Computed values

| Crystal | Space group | System | Functional | Remark | Result |
|---|---|---|---|---|---|
| hollandite-type BaRu6O12 | - | at 300 K | DFT (r2SCAN) | metallic, and in good metals electrons carry most of the heat; the lattice part leaves out scattering by electrons, so may be too high | phononic part of the thermal conductivity 5.6 W/m·K; kL (no isotope scattering) 5.6 W/m·K; lattice contribution to the thermal conductivity with 100 nm grains 4.0 W/m·K; phonon thermal diffusivity Dph 2.2 mm²/s; isochoric heat capacity Cv 2.57 MJ/(m³ K); heat-capacity-weighted anharmonic phonon linewidth as a percentage of frequency 0.89 |
| MoO(PO4) | Cc | at 300 K | r²SCAN+U | - | κL,a 7.3 W/m·K; LTC along the b-axis 3.4 W/m·K; κL,c 6.4 W/m·K |
| YScO2Se | P2_1/m, no. 11 | at 600 K | DFT (r2SCAN) | - | κL,a 2.5 W/m·K; LTC along the b-axis 5.1 W/m·K; κL,c 3.7 W/m·K |
| BeGaAlSe4 | I-4, no. 82 | at 300 K | DFT (r2SCAN) | - | phononic part of the thermal conductivity 13 W/m·K; kL (no isotope scattering) 14 W/m·K; lattice contribution to the thermal conductivity with 100 nm grains 6.0 W/m·K; phonon thermal diffusivity Dph 7.9 mm²/s; isochoric heat capacity Cv 1.64 MJ/(m³ K); heat-capacity-weighted anharmonic phonon linewidth as a percentage of frequency 0.65 |
| ZnTeO4 | C2/c, no. 15 | at 300 K | DFT (r2SCAN) | - | κL,a 6.8 W/m·K; LTC along the b-axis 4.4 W/m·K; κL,c 8.4 W/m·K |
| Hg2As3Br | C2/c, no. 15 | at 600 K | r²SCAN+rVV10 | - | phononic part of the thermal conductivity 0.50 W/m·K; kL (no isotope scattering) 0.50 W/m·K; lattice contribution to the thermal conductivity with 100 nm grains 0.44 W/m·K; phonon thermal diffusivity Dph 0.31 mm²/s; isochoric heat capacity Cv 1.61 MJ/(m³ K); heat-capacity-weighted anharmonic phonon linewidth as a percentage of frequency 7.5 |
| ScNbNi2Sn2 | R3m, no. 160 | at 600 K | DFT (r2SCAN) | - | κL,a 6.0 W/m·K; LTC along the b-axis 6.0 W/m·K; κL,c 5.1 W/m·K |
| ZnMnWO6 | P4_2nm, no. 102 | at 300 K | r²SCAN+U | - | κL,a 7.7 W/m·K; LTC along the b-axis 7.7 W/m·K; κL,c 6.2 W/m·K |
| Sr2Sn3O8 | P63mc | at 600 K | DFT (r2SCAN) | - | phononic part of the thermal conductivity 2.6 W/m·K; kL (no isotope scattering) 2.6 W/m·K; lattice contribution to the thermal conductivity with 100 nm grains 2.1 W/m·K; phonon thermal diffusivity Dph 1.0 mm²/s; isochoric heat capacity Cv 2.50 MJ/(m³ K); heat-capacity-weighted anharmonic phonon linewidth as a percentage of frequency 3.6 |
| PdTiF6 | R-3, no. 148 | at 300 K | DFT (r2SCAN) | - | phononic part of the thermal conductivity 4.8 W/m·K; kL (no isotope scattering) 4.8 W/m·K; lattice contribution to the thermal conductivity with 100 nm grains 3.6 W/m·K; phonon thermal diffusivity Dph 1.9 mm²/s; isochoric heat capacity Cv 2.55 MJ/(m³ K); heat-capacity-weighted anharmonic phonon linewidth as a percentage of frequency 3.3 |
| MgTiN2 | Pnma, no. 62 | at 300 K | DFT (r2SCAN) | - | κL,a 14 W/m·K; LTC along the b-axis 36 W/m·K; κL,c 14 W/m·K |
| Cs3BAs2 | C2/c | at 300 K | r²SCAN+rVV10 | - | phononic part of the thermal conductivity 0.41 W/m·K; kL (no isotope scattering) 0.41 W/m·K; lattice contribution to the thermal conductivity with 100 nm grains 0.35 W/m·K; phonon thermal diffusivity Dph 0.42 mm²/s; isochoric heat capacity Cv 0.99 MJ/(m³ K); heat-capacity-weighted anharmonic phonon linewidth as a percentage of frequency 5.5 |
| CrWO3 | P2_1/c, no. 14 | at 300 K | r²SCAN+U | - | κL,a 11 W/m·K; LTC along the b-axis 11 W/m·K; κL,c 9.1 W/m·K |
| Ba6Mg7F26 | Immm, no. 71 | at 300 K | DFT (r2SCAN) | - | κL,a 1.4 W/m·K; LTC along the b-axis 1.0 W/m·K; κL,c 0.94 W/m·K |
| CuPtRhS4 | Imma, no. 74 | at 300 K | DFT (r2SCAN) | - | phononic part of the thermal conductivity 19 W/m·K; kL (no isotope scattering) 19 W/m·K; lattice contribution to the thermal conductivity with 100 nm grains 7.7 W/m·K; phonon thermal diffusivity Dph 8.9 mm²/s; isochoric heat capacity Cv 2.11 MJ/(m³ K); heat-capacity-weighted anharmonic phonon linewidth as a percentage of frequency 0.54 |
| CuCr3(PO4)4 | Pm, no. 6 | at 300 K | r²SCAN+U | - | κL,a 11 W/m·K; LTC along the b-axis 12 W/m·K; κL,c 11 W/m·K |